SnSiC2 [I-42d] was studied in DFT-PBE, where its ΔH<sub>f</sub> equals 0.3 eV atom⁻¹.
KNa<sub>2</sub>Cl<sub>3</sub> [#71] was studied in PBE+D3 (remark: doubtful: it includes the strain energy of another functional's geometry), where its ΔH<sub>f</sub> equals -2.0 eV atom⁻¹.